{"formula": "CdLa2PbO6", "sg": "R3", "xc": "MACE-MPA-0 (machine-learned potential)", "elastic constant C44 [GPa]": 31.80, "Poisson's ratio (Hill average)": 0.339, "longitudinal speed of sound in a polycrystal [km/s]": 4.332, "transverse speed of sound in a polycrystal [km/s]": 2.137, "elastic Debye temperature [K]": 284.1}